Computed values

Q: What does r²SCAN give for an O atom (bonded to 4 In; 3.41 Å from the defect) at an O vacancy holding one H (charge -1; as H on metal; the missing O was bonded to 1 In, 2 Ga and 1 Zn; nearest metals Ga at 1.6 Å, Ga at 1.6 Å, Zn at 2.1 Å, In at 2.1 Å and In at 3.7 Å) in amorphous In-Ga-Zn oxide (In:Ga:Zn = 2:1:1) (remark: such values missed their lab check; a learned potential made the glass; it may ionize in a larger cell; metals trap two of the electrons, and in HSE06 such forms are almost never as stable as charge +1; the sign means little, as η is near 1)?
A: The quadrupole coupling C_Q of ¹⁷O is 2.98 MHz and the field-gradient asymmetry η is 0.98.

Q: What does RPBE//r2SCAN+rVV10 give for the removal of one surface atom as RhBr3(g) on Br-covered Rh(111) at a coverage of 16.1 Br atoms/nm², starting from the clean surface (0.75 nm² supercell) (remark: not checked against measurements; a rebuilt layer, which a real surface needn't reach; an upper bound; r2SCAN+rVV10's magnetism here may be an artefact)?
A: The removal energy (at the easiest site found, with any ligands taken from the surface) is 0.74 eV.

Q: What does HSE06 give for Cr substituting for Al in rhombohedral perovskite LaAlO$_{3}$ (lowest formation energy configuration for each q) (remark: rough, as the host's stress is far from linear; the supercell may bias an open shell's anisotropy; not checked against measurements)?
A: The slope of the formation energy with tensile biaxial strain in the (001) plane (charge +1, Fermi level at the valence band top) is -38 meV/%, the slope of the formation energy with tensile strain under uniaxial stress along [100] (charge +1, Fermi level at the valence band top, minimum over orientations) is -13 meV/% and the slope of the formation energy with tensile strain under uniaxial stress along [100] (charge +1, Fermi level at the valence band top, maximum over orientations) is -1 meV/%.

Q: What does r2SCAN+rVV10 give for the reaction H2O → OH* + H* (dissociative adsorption) on bare Pd(111) (1.05 nm² cell) (remark: r2SCAN+rVV10's magnetism here may be an artefact)?
A: The Bader charge of the reacting Pd atom at the transition state is 0.23 e, the Bader charge of the reacting O atom at the transition state is -0.96 e and the Bader charge of the reacting H atom at the transition state is 0.11 e.

Q: What does collision-limit rate theory on ωB97M-V//ωB97X-D3(BJ) give for the protonolysis reaction RhCl(PF₃)₂ + CH₃CH(CH₃)OH → Rh(CH₃CH(CH₃)O)(PF₃)₂ + HCl in the gas phase (remark: this method missed its lab check on rates; no saddle was found, and the real rate may be far lower)?
A: The log10 of an upper bound on the rate constant in cm³ molecule⁻¹ s⁻¹ (100 °C, high-pressure limit) is -22.2, the log10 of an upper bound on the rate constant in cm³ molecule⁻¹ s⁻¹ (200 °C, high-pressure limit) is -20.0, the log10 of an upper bound on the rate constant in cm³ molecule⁻¹ s⁻¹ (300 °C, high-pressure limit) is -18.5 and the log10 of an upper bound on the rate constant in cm³ molecule⁻¹ s⁻¹ (400 °C, high-pressure limit) is -17.5.

Task: estimate the rev-vdW-DF2 result for the band of the Al-O stretch of OH bonded to Al, Ga and In (mixed with the Ga-O stretch of O bonded to Al, Ga and In; 2 modes per cell) at the reacting site after the step O-H* + O-AlMe2* → (O)2AlMe* + CH4 (earlier: AlMe3 monomer binds at O-H and loses Me as CH4) on a-InGaZnO$_{4}$ terminated by OH at an areal density of 6.9 nm⁻² (1.2 nm² surface cell) (remark: one small patch, and a learned potential made the glass; the product may have lower forms).
Answer: mean length of the stretching bonds 1.845 Å

Q: What does ωB97M-V/SMD//B3LYP-D4 with 12 explicit outer waters and a learned potential's vibrations give for the aqueous conversion of [Hf(C2O4)(OH)(H2O)4]⁺ (capped trigonal prismatic, singlet, ligand bound by 2 carboxyl O) to [Hf(C2O4)(OH)(H2O)5]⁺ (dodecahedral, singlet, ligand bound by 2 carboxyl O) (balanced by liquid water; ligand, in any protonation state: oxalate) (remark: not checked against measurements; unsure by about 10 kJ/mol)?
A: The standard Gibbs energy change at 25 °C is 19.0 kJ/mol.

Q: What does optB88-vdW//rev-vdW-DF2 give for the reaction Al(N(CH3)2)3* → Al(N(CH3)2)2* + N(CH3)2* on Al/Ni-terminated NiAl(110) precovered with 3.0 (Cp) per nm² (1.64 nm² cell) (remark: the same calculation in rev-vdW-DF2 missed its lab check on clean surfaces' barriers; the layer rearranges into a higher form than its reference, and a lower one may exist)?
A: The activation barrier from the adsorbed reactant is 0.68 eV and the energy of the transition state relative to the gas-phase reactant is -0.39 eV.

Task: estimate the DD-r2SCAN result for a Se antisite on the Zn site in ZnSe (M$_{tot}$ = 0 μ_B at q = +2, M$_{tot}$ = 1 μ_B at q = +1).
Answer: mass-weighted displacement ΔQ between the charge states (+2/+1) 5.37 amu^½ Å and largest displacement of an atom between the charge states (+2/+1) 0.52 Å

Task: estimate the HSE06 on r2SCAN+rVV10 geometries result for a free-standing (010) film of 6 cation layers cut from non-polar orthorhombic (Pbcn) ZrO2 (indexed on a 5.0 × 5.6 × 5.2 Å cell, with 2 H2O taken up on each face per 26 Å² cell) (remark: not checked against measurements).
Answer: energy of the crystal that it was cut from relative to the bulk monoclinic (P21/c) phase 112.1 meV per cation

Task: estimate the r2SCAN+rVV10 result for zinc blende Al0.75Sc0.25N with Ca on 8.33% of the cation sites and Hf on 8.33% of the cation sites (stress-free, one quasi-random Al28Sc12Hf4Ca4N48 cell) (remark: not checked against measurements).
Answer: energy relative to the wurtzite phase 127.8 meV per formula unit

Q: What does HSE06 on r2SCAN+rVV10 geometries give for a free-standing (100) film of 2 cation layers cut from α-PbO2-type (Pbcn) SnO2 (indexed on a 4.7 × 5.7 × 5.2 Å cell, bare) (remark: not checked against measurements)?
A: The surface energy (mean of both faces) is 1.69 J/m2, the energy relative to the bulk rutile (P42/mnm) phase is 1641.9 meV per cation, the energy of the crystal that it was cut from relative to the bulk rutile (P42/mnm) phase is 59.1 meV per cation and the magnitude of the difference between its faces' vacuum levels is 0.00 eV.